First-principles data

r²SCAN+rVV10 gives a sheet of monoclinic ScTl5S4 [#12] (1 layer thick) an E_vac − E_CBM of 3.78 eV.
r²SCAN+D3(BJ) gives a sheet of monoclinic Bi2Sb4Se3Te6 [#8] (1 layer thick) (remark: doubtful) an E_vac − E_CBM of 4.35 eV.
HSE gives the (11-20) rhombohedral ordered AlAs0.6Sb0.4 surface [#160] (film thickness 4.1 Å) an E_vac − E_CBM of 3.51 eV.
HSE12s gives the (100) tetragonal Cs2SnCl2I2 surface [#139] (film thickness 13.8 Å) an E_vac − E_CBM of 2.68 eV.